| Compound | Symmetry | Functional | Frequency of the lowest Γ-point optical mode (negative values denote imaginary frequencies) [cm-1] |
|---|---|---|---|
| CdSnSTe | R3m | PET-OMat-S (machine-learned potential) | 42.62 |
| MnMoCN | P6̄m2 | SevenNet-0 (machine-learned potential) | -45.01 |
| TaSbO₅ | Cmmm | PBEsol | -217.4 |
| AuNbCGe | R3m | PET-MAD-S 1.6 (machine-learned potential) | 53.88 |